DFT results

## amorphous HfO2 with 6.7 OH per nm², reaction C8H11O2Si* + H* → C6H6 + C2H6O2Si* at a full inhibitor layer of trimethoxy(phenyl)silane (bound by SiPh(OMe)3 + H* → SiC8H11O2* + CH4O; 2.5 per nm²), 1.19 nm² cell
transition-state theory on HSE06-D3(BJ)//r²SCAN+rVV10 results
remark: r2SCAN+rVV10 missed its lab check on layers' densities and losses; one patch of a glass that a learned potential made; other bonds change too; the loss may only thin the layer; with estimated vibrations
base-10 logarithm of the per-site net rate in s⁻¹ at 150 °C, assuming no competing reactions: -9.0
base-10 logarithm of the per-site net rate in s⁻¹ at 250 °C, assuming no competing reactions: -4.8
base-10 logarithm of the per-site net rate in s⁻¹ at 350 °C, assuming no competing reactions: -2.0
base-10 logarithm of the per-site net rate in s⁻¹ at 450 °C, assuming no competing reactions: 0.1